Simulation summary

Task: estimate the transition-state theory on RPBE with PBEsol's prefactor result for a single Ta adatom at a close-packed step on vicinal Rh(100) (remark: the same calculation in r2SCAN+rVV10 missed its lab check on barriers).
Answer: terrace diffusion hop rate per path at 25 °C 1e-10 s⁻¹, terrace diffusion hop rate per path at 100 °C 3.1e-06 s⁻¹, terrace diffusion hop rate per path at 250 °C 0.40 s⁻¹ and terrace diffusion hop rate per path at 400 °C 270 s⁻¹

Q: What does r²SCAN on PBEsol geometries give for Os on Mo's site at the 1/2⟨111⟩ 71° mixed dislocation in Mo (space group Im-3m) (Burgers vector 1/2⟨111⟩, line along ⟨111⟩, glide plane (110), one defect per 8.1 Å of line) (remark: this method missed its lab check in other metals)?
A: The dislocation binding energy E_b (E_b > 0 means attraction) is 0.62 eV.

Task: estimate the r²SCAN+rVV10 on rev-vdW-DF2 geometries result for an ordered monolayer of the aminosilane C8H21NSi (O-H* + R-SiMe2(NMe2) → O-SiMe2R* + HNMe2, R = butyl) on hydroxylated (1-102) surface of α-Al2O3, with 4.1 terminal and 4.1 bridging OH per square nanometre (1-molecule cell, 2.05 molecules/nm²) (remark: not checked against measurements).
Answer: per-molecule reaction energy ΔE_r (from the uncoated surface and gaseous reactant, ΔE_r < 0 favorable) -1.31 eV

Q: What does r2SCAN meta-GGA give for vacancy-mediated migration of Ag in Ti2AlN (space group P6_3/mmc, no. 194) (substituting for Al, as a complex with a vacant Al site) (remark: this method missed its lab check; diffusion in real samples may be far faster)?
A: The Q with thermal equilibrium vacancies (relative to bulk Al) is 4.05 eV.

Task: estimate the optB88-vdW//rev-vdW-DF2 result for adsorbed CH3C(O)CC(CH3)O on Co/Si-terminated CoSi2(110) (remark: the same calculation in rev-vdW-DF2 missed its lab check; the surface itself rearranges).
Answer: formation energy referenced to gas-phase CH4, H2O and H2 3.80 eV

Task: estimate the r²SCAN+rVV10 result for the clean Al(100) surface after uptake of 9.4 I atoms/nm² (periodic surface cell, 1.27 nm² in area) (remark: a rebuilt layer, which a real surface needn't reach).
Answer: pre-modification mean Bader charge, lifted surface Al bonded to 3 added I 0.00 e, average Bader atomic charge after the modification, for lifted surface Al bonded to 3 of the added I 1.59 e, avg. d(Al–Al) of intact backbonds before modification (lifted surface Al bound to 3 added I) 2.821 Å and ⟨d_Al–Al⟩ of intact back bonds on the modified surface (lifted surface Al bearing 3 added I) 2.744 Å

Task: estimate the GGA-PBEsol result for N diffusion along the (10-11)[1-210] symmetric tilt grain boundary in hcp Ti (remark: the same calculation in r2SCAN missed its lab check).
Answer: barrier to interstitial diffusion of N along [1-210] 2.06 eV and barrier to interstitial diffusion of N along [10-1-2] 2.36 eV

Task: estimate the r2SCAN meta-GGA result for vacancy-mediated migration of Zn in ditungsten carbide (space group P-31m, no. 162) (substituting for W, as a complex with a vacant W site) (remark: not checked against measurements).
Answer: vacancy–solute binding energy, positive for attraction 0.19 eV

Q: What does HISS give for an O vacancy near the interface of monoclinic HfO2(001) on amorphous SiO2 (2.5 Å from interface 1, on the monoclinic HfO2 side) (remark: one site in one model; the same calculation in HSE06 missed its lab check)?
A: The (+2/0) charge transition level above the VBM of monoclinic HfO2 is 4.13 eV, the (0/-1) charge transition level above the VBM of monoclinic HfO2 is 5.83 eV and the (-1/-2) charge transition level above the VBM of monoclinic HfO2 is 6.29 eV.

Task: estimate the HSE06-D3(BJ) on r²SCAN+rVV10 geometries result for a 6-layer stack of BN in Ab Ca Ab Ca Ab Bc stacking (site order: bottom to top, uppercase = anion) (remark: not checked against measurements).
Answer: electrostatic potential difference (vacuum above minus vacuum below) 117.4 mV and OOP 2D polarization (positive when pointing up) 1.039 pC/m

Task: estimate the r2SCAN meta-GGA result for InAlP2 (P-4m2) with C on 6.25% of the Al sites (6.8×10²⁰ cm⁻³) (ordered alloy, periodic array of neutral dopants, at the undoped r2SCAN lattice, site symmetry m, no spin-orbit coupling) (remark: not checked against measurements; another form is close in energy, and other methods may prefer it).
Answer: theoretical lowest minority-spin in-gap impurity band centre, E − E_VBM 1.39 eV, theoretical bottom of the lowest minority-spin impurity band in the gap, above the valence band edge 1.28 eV, theoretical upper edge of the lowest minority-spin in-gap impurity band above the VBM 1.45 eV, occupation of the lowest in-gap minority-spin impurity band 0.0 %, share on C of the lowest minority-spin impurity band in the gap 31 % and fraction of the lowest minority-spin in-gap impurity band localized on the neighbors of C 17 %

Q: What does optB88-vdW on rev-vdW-DF2 geometries give for an ordered monolayer of the carboxylic acid C19H38O2 (R-COOH → RCOO* + H*, R = octadecyl, H* on a surface anion) on pristine m-ZrO2(001) (remark: this kind of calculation missed its lab check; at one density or more, includes a rearrangement of the surface)?
A: The more stable of the coverages 2.48 and 3.73 by energy per molecule is 3.73 molecules/nm².

Task: estimate the rev-vdW-DF2 result for the band of the Ge-Si stretch of SiH3 bonded to Ge (one mode per cell) at the reacting site after the step SiH3Cl(g) → SiH3* + Cl* (at neighbouring atoms of two dimers in one row (bare Ge and bare Ge)) on otherwise H-covered Si(001)-2×1 (2.4 nm² cell) (remark: not checked against measurements; the product may have lower forms).
Answer: surface-normal component of the infrared intensity per cell 0.0 km/mol

Task: estimate the r2SCAN meta-GGA result for InAs (space group F-43m) (in tension along [211], other stresses relaxed) (remark: this method missed its lab check).
Answer: ideal tensile strength σ_ideal at the first Cauchy stress maximum 10.5 GPa and ideal strength to Young's modulus ratio 0.135

Task: estimate the r²SCAN+rVV10 result for a ferroelectric Pca2_1 HfO2(001) film sandwiched between Mo(110) electrodes under short-circuit conditions (8 cation planes thick, bcc Mo strained to fit the film, abrupt single-domain model, polarization counted from cubic fluorite, with 1 O added for each outermost cation at its top interface, polarized toward the top interface) (remark: not checked against measurements; an energy is sensitive to the k-mesh; includes any change in the interface's reconstruction).
Answer: energy relative to the stoichiometric interface (O2 reference at 0 K, uncorrected) -4.34 eV per O added

Task: estimate the binary-encounter-Bethe (BEB) theory on G0W0 levels//ωB97X-D3(BJ) result for gaseous ZrCl2(NMe2) (name: dichloro(dimethylamido)zirconium) (remark: not checked against measurements).
Answer: total electron ionization cross section at 50 eV 19.5 Å², total electron ionization cross section at 70 eV 20.3 Å², total electron ionization cross section at 100 eV 19.5 Å², total electron ionization cross section at 200 eV 15.2 Å², total electron ionization cross section at 500 eV 8.77 Å² and total electron ionization cross section at 1000 eV 5.28 Å²

Task: estimate the HSE06 hybrid DFT result for As on N's site next to Sc on Ga's site in wurtzite GaN (space group P63mc) (charge +2, spin 1, about Cs symmetry, nucleus: Ga with 3 N at 1.89 to 1.91 Å and 1 As at 2.41 Å, 2.41 Å from the atom with the most spin, mean of 2 alike).
Answer: ⁶⁹Ga nuclear quadrupole coupling eQV_zz/h 54.1 MHz, asymmetry parameter η 0.14, integrated spin magnetization in the atom's Voronoi volume 0.066 electrons, N_s↑ − N_s↓ in the atom's PAW sphere -0.007 electrons, integrated p spin density inside the atomic PAW sphere 0.030 electrons and N_d↑ − N_d↓ in the atom's PAW sphere 0.022 electrons

Task: estimate the r2SCAN meta-GGA result for the H–Cl complex (H(i)–Cl(S)) in 2H-tungsten disulfide (2H polytype, at the measured lattice, charge 0, Cs symmetry, local vibrational mode: the 5th highest of 6, mostly of atoms other than the defect's H, in a phonon gap) (remark: its lab check passed, but had no case like this).
Answer: harmonic frequency 258 cm⁻¹ and ν̃_harm (³⁵Cl → ³⁷Cl at one Cl atom 1.85 Å from the defect's H) 252 cm⁻¹

Q: What does BEEF-vdW on rev-vdW-DF2 geometries give for an ordered monolayer of the sulfonic acid C6H6O3S (R-SO3H → RSO3* + H*, R = phenyl, H* on a surface anion) on bare RuO2(110) (3.4 molecules per nm², 2 per cell) (remark: not checked against measurements; r2SCAN+rVV10's magnetism here may be an artefact; without spin, though the layer may be magnetic)?
A: The per-molecule reaction energy ΔE_r (from the uncoated surface and gaseous reactant, ΔE_r < 0 favorable) is -2.34 eV.

Q: What does HISS give for Ge-site Y in alpha-quartz germanium dioxide (overall spin moment 2 μB when the defect charge is +1, 1 μB when it is 0) (remark: it has rearranged away from the named sites; the same atoms are lower as another defect; the spin is unsure; a real capture probably passes through an excited state; one vibration describes it poorly; from an extrapolated curve; such barriers missed their lab check, and real ones can be far lower)?
A: The height of the crossing point above the initial-state minimum in the configuration coordinate diagram, hole capture at q = 0 is 0.04 eV.

Q: What does r²SCAN+rVV10//rev-vdW-DF2 give for solid Fe(C14H15)(C5Me5) (C14H15 has SMILES Cc1c2c(c(C)[c-]3cccc13)CCC2) (2 formula units per primitive cell of the P-1 molecular crystal) (remark: the same calculation in rev-vdW-DF2 missed its lab check on differences between like compounds; melting and decomposition are ignored)?
A: The log10 of the vapor pressure in Pa at 25 °C is -6.6, the log10 of the vapor pressure in Pa at 125 °C is -0.6, the log10 of the vapor pressure in Pa at 175 °C is 1.4, the log10 of the vapor pressure in Pa at 225 °C is 3.0 and the temperature at which the vapour pressure of the solid reaches 1 Torr is 470 K.

Task: estimate the RPBE ΔSCF on r²SCAN+rVV10 geometries result for a surface Co atom (bonded to 9 Co, and to Br and Hf of the adsorbate; 0.1 Å above the adsorbate-free surface's top heavy atom; one of 2 alike) beside intact adsorbed HfBr4 on bare Co(0001) (coverage 1.19 per nm²) (remark: its lab check passed, but had no case like this; about the mean of a spin-split line).
Answer: Co 2p3/2 relative binding energy (substrate line set to zero) -0.17 eV

Q: What does r²SCAN+rVV10 give for a Zr atom (in C6H18N3Zr; bonded to 3 N, and to 3 O of the surface) of the adsorbed product of the step O-H* + Zr(NMe2)4 → O-Zr(NMe2)3* + HNMe2 on hexagonal La2O3(0001) hydroxylated to 10.0 OH groups/nm² (adsorption density 0.83 nm⁻²) (remark: one of several forms of this termination; the surface is metastable, as it has a lower form; the product may have lower forms)?
A: The min. Zr-N bond distance is 2.11 Å, the distance from Zr to its farthest bonded N neighbor is 2.20 Å, the d_min(Zr_ads–O_surf) is 2.00 Å, the longest Zr–O bond length to the surface is 2.46 Å and the height relative to the topmost heavy atom of the surface before adsorption is 1.3 Å.

Q: What does ωB97M-V/SMD//B3LYP-D4 give for hydrolytic cleavage of the silicon–carbon bond in SiF3-CH2Si(OH)3 (a molecular model for SiC or SiCO) by H3O⁺ in aqueous acid (3 extra explicit H2O, [etchant] = 1 M, associative pathway) (remark: this method missed its lab check; the change with temperature is unreliable; probably too high, as the hydronium must stay beside the bond)?
A: The Gibbs energy of activation at 80 °C taken as the largest increase from the reactants or any preceding minimum is 197.7 kJ/mol, the log10 k (Eyring, per bond, k in s⁻¹, 80 °C, 1 M etchant) is -16.4, the Gibbs energy of activation at 160 °C taken as the largest increase from the reactants or any preceding minimum is 216.2 kJ/mol and the log10 k (Eyring, per bond, k in s⁻¹, 160 °C, 1 M etchant) is -13.1.